Formula; Symmetry; System; Functional; Remark; Electron effective mass [m_e]
ordered La₂Se₁.₅S₁.₅; Pm, monoclinic; 1 + 1 superlattice; LDA; -; 0.54
AlScTe₃; Imm2, orthorhombic; 1 + 1 superlattice; r2SCAN; doubtful; 1.67
Al₂SeSBrCl; Pm, monoclinic; 1 + 1 superlattice; vdW-DF; -; 0.39
Mg₂GeSiN₄; I-4, tetragonal; -; BLYP; -; 0.34